We ran the free ion's multiplets on Al4Ho5 (space group P6_3/mcm) and found that its free-ion μ_eff of the f ion at 300 K is 10.5 μB.
We ran the free ion's multiplets on BiO3Tm (space group R-3) and found that its free-ion μ_eff of the f ion at 300 K is 7.6 μB.